Simulation summary

[r2SCAN meta-GGA] tetragonal lithium indium selenide (space group P4̄m2): volume = 26.1 Å³ per atom
[r2SCAN+rVV10] Bi2NbO5 (space group Immm): volume = 13.9 Å³ per atom